First-principles data

Task: estimate the PET-OMAD-S (machine-learned potential) result for the (100) face of orthorhombic AuK<sub>3</sub>Ge<sub>4</sub> (Pmmn, orthorhombic) (13.1 Å slab).
Answer: surface energy 0.30 J m-2

Q: What does GGA-PBEsol give for the (010) face of orthorhombic NiPdGe<sub>2</sub> (Pmc2<sub>1</sub>, orthorhombic) (12.0 Å slab)?
A: The surface energy is 1.67 J m-2.

Q: What does r²SCAN give for the (001) surface of Pb3SSe2 (Immm) (19.2 Å film)?
A: The surface energy is 0.40 J m-2.

Task: estimate the MACE-MPA-0 (machine-learned potential) result for the (11-20) face of trigonal Al<sub>3</sub>PtIr (P3m1, trigonal) (6.3 Å slab).
Answer: surface energy 1.44 J m-2